- V2Sr3O8 (space group C2): DFT-r2SCAN (remark: doubtful) electron effective mass 2.23 m0
- Hg4Mg2SeS5 (space group P1): DFT-r2SCAN incompressibility 57 GPa
- Mn3NaO6 (space group C2/m): DFT-r2SCAN formation energy -2.04 eV atom⁻¹
- 2H-NbS2 (space group P63/mmc), Mn substituting for Nb, 1 in 8: r²SCAN+rVV10 unit-cell parameter a 3.327 angstrom, unit-cell edge length c 12.06 angstrom, average nearest-neighbor distance at the 6-coordinate dopant site 2.382 angstrom, relative change in volume per atom -0.474 %
- Ga2InAs3 (space group P1), neutral interstitial Ga (Ga_i), 36-atom supercell: vdW-DF3-opt2 computed electronic gap between occupied and empty levels 0.000 eV
- Cs2PdS2 (space group Immm), (010) surface, 7.4 Å film: r²SCAN+SOC surface formation energy 0.45 J m⁻²
- LiPoO2Br (space group P21/m), (010) facet, t_film = 4.1 Å: r²SCAN+rVV10 computed minimum direct energy gap 3.313 eV
- Pb2SSe (space group Pm), neutral S vacancy (site 2 of 3), 24-atom cell: DFT-HSE06 (remark: doubtful: the k-mesh, or the interpolation on it, may be too coarse) computed electronic gap between occupied and empty levels 0.000 eV
- InMgSrBa (space group F-43m), (110) facet, t_film = 11.7 Å: MACE-MPA-0 (machine-learned potential) surface formation energy 0.36 J m⁻²
- β′-MoO3, substitutional La impurity at the Mo site (La_Mo) (site 2 of 2), 1 in every 8 substituted: DFT-r2SCAN net spin magnetic moment per cell 3 Bohr magnetons, largest on-site spin moment 0.731 Bohr magnetons
- Mo3TaS4Te4 (space group Pm), substitutional Bi impurity at the Te site (Bi_Te) (site 3 of 4), 1 in every 8 substituted: DFT-r2SCAN electronic DOS in a window of about ±0.4 eV centered on the Fermi energy 0.272 states/eV per atom
- TiNbN2 (space group P2/m), neutral Nb vacancy (site 1 of 2), 24-atom cell: DFT-r2SCAN average nearest-neighbor outward relaxation at the defect site -0.002 angstrom, maximum host-atom displacement Δr_max 0.203 angstrom
- Ni8Pt (space group I4/mmm), (100) facet, t_film = 3.7 Å: DFT-PBEsol surface formation energy 2.55 J m⁻²
- Co2Fe2Mn (space group Fmmm): DFT-PBEsol frequency of the lowest Γ-point optical mode (negative values denote imaginary frequencies) -55.06 cm^-1
- K2RbH2F (space group I4/mmm), (110) facet, t_film = 11.2 Å: DFT (LDA) (remark: doubtful: it includes the strain energy of another functional's geometry) surface formation energy 0.22 J m⁻²
- BiBO3 (space group P21/c), substitutional Hf impurity at the Bi site (Hf_Bi), 1 in every 8 substituted: DFT-HSE06 unit-cell parameter a 6.620 angstrom, unit cell dimension b 5.041 angstrom, unit-cell edge length c 8.288 angstrom, average nearest-neighbor distance at the 6-coordinate dopant site 2.115 angstrom, relative change in volume per atom -2.277 %
- Pd5MnAs (space group P4/mmm): AM05 electronic DOS in a window of about ±0.4 eV centered on the Fermi energy 0.351 states/eV per atom, spin polarization ratio near the Fermi energy 33.37 %, largest on-site spin moment 3.940 Bohr magnetons
- ReYbBa2O6 (space group Fm-3m), substitutional N impurity at the O site (N_O), 1 in every 24 substituted: r²SCAN+SOC (remark: doubtful: the run may have ended in a false, metastable or unconverged electronic or spin state) electronic DOS in a window of about ±0.4 eV centered on the Fermi energy 1.075 states/eV per atom
- Al5Rh4Nb (space group P4/mmm), (110) facet, t_film = 8.3 Å: DFT-r2SCAN mean nearest-neighbour (NN) spacing 2.539 angstrom, slab thickness between the outermost nuclei 6.486 angstrom, shortest nearest-neighbor distance 2.473 angstrom
- Cu4Hf3SiGe (space group P-6): DFT-PBEsol volume 14.9 Å^3/atom
- Hf5S8Se2 (space group C2/m), sheet, 2 layers: rVV10 cleavage energy E_cl 0.41 J m⁻²
- ZnTe (space group P6422), substitutional Ti impurity at the Zn site (Ti_Zn), 1 in every 12 substituted: evGW0@r²SCAN (remark: doubtful: the run may have ended in a false, metastable or unconverged electronic or spin state) computed max. energy gap near E_F 1.198 eV; vs observed: undoped ZnTe (phase not stated): band gap 2.26 eV (300 K, direct; zincblende and wurtzite not distinguished)
- ordered Sn0.375Ge0.25Si0.375 (space group Pmm2), neutral Cu interstitial (Cu_i), vs. pure elements, 32 atoms/cell: MS1 (remark: doubtful: it includes the strain energy of another functional's geometry) formation energy 1.54 eV
- TiAu3Zn2 (space group P4/mmm): PET-OMat-S (machine-learned potential) formation energy -0.31 eV atom⁻¹